First-principles data

* non-crystalline In-Ga oxide of metal composition In:Ga = 1:1, Ga atom (bonded to 4 O; 3.31 Å from the defect) at interstitial H (charge -1; as H on metal; nearest metals Ga at 1.8 Å, In at 2.1 Å, In at 2.3 Å, In at 3.0 Å and Ga at 3.3 Å): HSE06 on r2SCAN geometries (remark: such values missed their lab check; a learned potential made the glass; usually not the lowest form at this charge) quadrupole interaction constant C_Q of the ⁷¹Ga nucleus 18.6 MHz
* non-crystalline In-Ga oxide of metal composition In:Ga = 1:5, Ga atom (bonded to 4 O at 1.82 to 1.90 Å) (the lower in coupling of 2 such), melt-quench model no. 7, without defects: r²SCAN (remark: such values missed their lab check; a learned potential made the glass) quadrupole interaction constant C_Q of the ⁷¹Ga nucleus 21.7 MHz, η_Q 0.61
* non-crystalline Ga-Zn oxide of metal composition Ga:Zn = 5:1, Ga atom (bonded to 5 O at 1.84 to 2.03 Å), melt-quench model no. 4, without defects: r²SCAN (remark: such values missed their lab check; a learned potential made the glass) quadrupole interaction constant C_Q of the ⁷¹Ga nucleus -8.6 MHz, η_Q 0.85
* non-crystalline In-Ga oxide of metal composition In:Ga = 1:2, Ga atom (bonded to 4 O; to 5 O without the defect; 2.25 Å from the defect) at an O vacancy (charge +2; the missing O was bonded to 2 In and 2 Ga; nearest metals In at 2.0 Å, Ga at 2.3 Å, Ga at 2.4 Å, In at 2.5 Å and In at 3.5 Å): HSE06 on r2SCAN geometries (remark: such values missed their lab check; a learned potential made the glass) quadrupole interaction constant C_Q of the ⁷¹Ga nucleus -24.1 MHz
* amorphous oxide with a metal composition of In:Ga:Zn = 2:3:1, Ga atom (bonded to 4 O; 3.44 Å from the defect) at an O vacancy holding one H (charge -1; as H on metal; the missing O was bonded to 2 In and 2 Ga; nearest metals In at 1.6 Å, In at 2.1 Å, Ga at 2.2 Å, Ga at 2.3 Å and Zn at 3.4 Å): r²SCAN (remark: such values missed their lab check; a learned potential made the glass; metals trap two of the electrons, and in HSE06 such forms are almost never as stable as charge +1) quadrupole interaction constant C_Q of the ⁷¹Ga nucleus -19.6 MHz, η_Q 0.11
* amorphous Ga-Zn oxide (Ga:Zn = 2:1), Ga atom (bonded to 4 O; 2.48 Å from the defect) at interstitial H (charge -1; as a hydroxyl; nearest metals Zn at 2.3 Å, Ga at 2.4 Å, Ga at 2.5 Å, Ga at 2.7 Å and Ga at 2.8 Å): HSE06 on r2SCAN geometries (remark: such values missed their lab check; a learned potential made the glass; metals trap two of the electrons; includes a lasting rearrangement of the glass) quadrupole interaction constant C_Q of the ⁷¹Ga nucleus -29.9 MHz
* amorphous oxide with a metal composition of In:Ga:Zn = 1:4:1, Ga atom (bonded to 5 O; 4.00 Å from the defect) at an O vacancy (charge 0; the missing O was bonded to 1 In and 2 Ga; nearest metals Ga at 1.8 Å, In at 1.8 Å, Ga at 2.6 Å, Ga at 3.3 Å and Ga at 3.3 Å): r²SCAN (remark: such values missed their lab check; a learned potential made the glass) quadrupole interaction constant C_Q of the ⁷¹Ga nucleus 12.4 MHz, η_Q 0.77
* amorphous In-Ga-Zn oxide (In:Ga:Zn = 1:3:6), Ga atom (bonded to 4 O; 3.93 Å from the defect) at an O vacancy holding one H (charge +1; as H on metal; the missing O was bonded to 1 Ga and 3 Zn; nearest metals Zn at 1.6 Å, Ga at 2.3 Å, Zn at 2.5 Å, Ga at 3.0 Å and Zn at 3.2 Å): r²SCAN (remark: such values missed their lab check; a learned potential made the glass) quadrupole interaction constant C_Q of the ⁷¹Ga nucleus 18.2 MHz, η_Q 0.75